Computed values

| Formula | Space group | Method | Volume-normalized absorption cross section of a small nanosphere in water (400–700 nm) [μm²/μm³] | Volume-normalized absorption cross section of a small nanosphere in water (700–1350 nm) [μm²/μm³] |
|---|---|---|---|---|
| AuSn4SeS2 | P2/m | r2SCAN meta-GGA | 13 | 4.5 |
| FeIr5Al6 | Cmmm | r2SCAN meta-GGA | 15 | 8.0 |
| NbNi2Pd | Pmmn | r2SCAN meta-GGA | 7.7 | 3.1 |
| Mg2AgIn | I4/mmm | r2SCAN meta-GGA | 8.7 | 2.4 |
| ScHf2Pt3 | Pmmn | r2SCAN meta-GGA | 24 | 6.8 |
| Na2Tl | C2221 | r2SCAN meta-GGA | 20 | 4.6 |
| CaPd2Sb | R-3m | r2SCAN meta-GGA | 30 | 5.8 |
| Pd2Pt3Cu4 | C2/m | r2SCAN meta-GGA | 16 | 3.4 |
| Pd2AgAs | P4/mmm | r2SCAN meta-GGA | 19 | 4.7 |
| CoRuSi | P4/nmm | r2SCAN meta-GGA | 14 | 5.0 |
| D022 VPd3 | - | r2SCAN meta-GGA | 11 | 3.5 |
| Pt6Cu5Si | Immm | r2SCAN meta-GGA | 16 | 5.2 |